Simulation summary

DFT (r2SCAN) run on Ge in Fd-3m, Pd on Ge's site at the Lomer edge dislocation, Burgers vector 1/2⟨110⟩, line along ⟨110⟩, glide plane (001), core structure: 5/7 ring, one defect per 16.1 Å of line (remark: the crystal between the cell's cores is strongly sheared) finished: shortest interatomic distance to Pd at the core in charge state 0 = 2.37 Å, Löwdin atomic charge of Pd at the dislocation core (defect charge state 0) = 0.40 e, lowest-energy site to core center distance (q = 0) = 8.9 Å, excess Voronoi volume of its most stable site in the clean dislocation core, for charge state 0 = 2.0 %
DFT (r2SCAN) run on interstitial Pd solute atom in hydrogenated amorphous silicon carbonitride SiCN:H (39% H), in the +2 charge state, mean over the most stable site of each cell (remark: this method missed its lab check; the glass is a bond-switching model) finished: dNN of Pd = 1.70 Å